Simulation summary

Within DFT (LDA), YMgAl [P-62m, #189] is found to have a volumetric mass density of 3.46 g/cc and a density of states at the Fermi level of 0.19 per eV per atom.
Within DFT-r2SCAN, Cu3Zr5Te12 [P2/m, #10] is found to have a degree of current spin polarization (negative when minority-spin dominated) of 0.0 %, a smallest principal plasma frequency of 0.11 eV, a max. eigenvalue of the ω_p tensor of 2.00 eV, an electron mean free path–resistivity product λρ_0 of 88.4 10⁻¹⁶ Ω m², a product of bulk resistivity and mean free path along the most favourable axis of 56.3 10⁻¹⁶ Ω m² and a root-mean-square Fermi speed ⟨v_F²⟩^(1/2) of 3.98 10⁵ m/s.
KGaGe [P63/mmc, #194] was studied in DFT-PBE, where its volumetric mass density equals 3.44 g/cc, its formation energy ΔE_cp relative to the most competing phases equals -36 meV per atom, its cohesive energy equals 2.63 eV atom⁻¹ and its density of states at the Fermi level equals 0.01 per eV per atom.
Within DFT-r2SCAN, WBe2B2 [P-3m1] is found to have a volumetric mass density of 8.17 g/cc, a formation energy ΔE_cp relative to the most competing phases of 113 meV per atom, a cohesive energy of 5.72 eV atom⁻¹ and a density of states at the Fermi level of 0.07 per eV per atom.
Within DFT-r2SCAN, RbAu(IO3)4 [C2, #5] is found to have a volumetric mass density of 5.42 g/cc, a formation energy ΔE_cp relative to the most competing phases of -8 meV per atom and a cohesive energy of 2.86 eV atom⁻¹.
Within DFT-r2SCAN, SrPb2As2 [P-3m1, #164] is found to have a V/N of 31.7 Å3/atom.
Within DFT-r2SCAN, CoBe2 [I4/mmm, #139] is found to have a formation energy per atom of -0.19 eV atom⁻¹.
Within DFT-HSE06, AlVO4 [P2/c] is found to have a calculated band gap of 2.80 eV.
Within DFT-HSE06, ScGaBr6 [P312, #149] is found to have a calculated minimum direct band gap of 3.35 eV.
Zr(BO3)F [Pmma, #51] was studied in HSE06, of the electrons alone, at long wavelengths, where its refractive index anisotropy (Δn) equals 0.330 and its refractive index equals 1.693.
Within r2SCAN+rVV10, Li3AcBi2 [P-3m1, #164] is found to have a net magnetization of 0.00 μB/atom.
Within DFT-r2SCAN, Zr6TcAs2 [P-62m, #189] is found to have a formation energy per atom of -0.75 eV atom⁻¹.
Within DFT-r2SCAN, HfHg [P4/nmm, #129] is found to have a net magnetization of 0.00 μB/atom.
Within r2SCANh, Sr4Sb2O [I4mm, #107] is found to have a calculated minimum direct band gap of 1.90 eV and a volumetric mass density of 4.73 g/cc.
TiSnO3 [R3m, #160] was studied in r2SCAN+rVV10, where its net magnetization equals 0.00 μB/atom.
CaY2Ge [R-3m, #166] (no spin) was studied in DFT-r2SCAN, where its formation energy per atom equals -0.36 eV atom⁻¹.
Within DFT-r2SCAN, Li2AlF5 [C2/m, #12] is found to have a V/N of 10.5 Å3/atom.
Within DFT-PBEsol, Y2Pd6B [Fm-3m, #225] is found to have a net magnetization of 0.00 μB/atom.
Within r2SCAN+rVV10, IrAsSe [Pmn21, #31] is found to have a volumetric mass density of 10.51 g/cc, a formation energy ΔE_cp relative to the most competing phases of 41 meV per atom and a cohesive energy of 5.04 eV atom⁻¹. Experimentally, IrAsSe (pyrite-type derivative) has a density of 10.97 g/cm³ (298 K, X-ray density).
KCdGeAs2 [P-1, #2] was studied in r2SCAN+rVV10, where its formation energy per atom equals -0.39 eV atom⁻¹.
Ba3(BO3)As [P63/mmc] was studied in DFT-r2SCAN, where its calculated Kane energy at the minimum direct band gap equals 0.14 eV.
Within PBEsol, Reuss's bound at 300 K, LuYCo4 [F-43m, #216] is found to have a Reuss-averaged bulk modulus at 300 K (PBEsol) of 127.9 GPa.
Within PBEsol, quasi-harmonic to first order, LaRh [Pm-3m, #221] is found to have a PBEsol coefficient of linear thermal expansion (CLTE) at 300 K, averaged over the three axes of 10.7 10⁻⁶/K, an average α_L (PBEsol, 300–1000 K) of 10.8 10⁻⁶/K, an average Grüneisen parameter at 300 K (PBEsol) of 1.65 and a PBEsol temperature derivative of pressure at constant volume at 300 K of 3.11 MPa/K.
Within r2SCAN+rVV10, BaBeSb2 [P4/nmm] is found to have a volumetric mass density of 5.78 g/cc, a cohesive energy of 3.55 eV atom⁻¹ and a density of states at the Fermi level of 0.086 per eV per atom.
Within GW (G0W0@r2SCAN), PbFCl-type CaHCl [P4/nmm] is found to have a calculated band gap of 6.45 eV.
Ba2BiNbO6 [R-3] was studied in DFT-r2SCAN, where its average electron effective mass equals 0.62 mₑ.
Within DFT-r2SCAN, the (211) face of Nb6GeSb [Pm-3, #200] is found to have a γ_surf of 1.98 J m⁻².
HgTiO3 [R-3c, #167] was studied in DFT-r2SCAN (remark: without LO-TO splitting), where its ω_max(Γ) equals 759 cm-1.
Within r2SCAN+rVV10, Hg2I3Br [Cm] is found to have a calculated band gap of 1.99 eV.
VO2F [Cc, #9] (start: r²SCAN) was studied in GW (G0W0@r2SCAN), where its calculated band gap equals 3.86 eV.
K2Al2As2O7 [P63mc, #186] was studied in DFT-HSE06, where its calculated minimum direct band gap equals 5.83 eV.
Within PBEsol, from the optical spectrum, YPd2Al [Fm-3m, #225] (wavelength: 633, thickness: 10) is found to have a Drude plasma energy ħω_p of 5.69 eV.